Calculated properties

r2SCAN predicts that K3NaRu2O8 (P-3m1) has a density of 3.38 g/cm³, an energy above competing phases of 26 meV/atom and a cohesive energy of 4.24 eV/atom.
r2SCAN gives ScAsTe (Pnma) (remark: the crystal is unstable) an energy given off on taking up O2 of 9.26 eV per molecule.
r2SCAN gives MgHfCu4 (F-43m) a theoretical band gap of 0.00 eV.
r2SCAN gives Nd2GaTe (Cmcm) a bulk modulus of 61 GPa.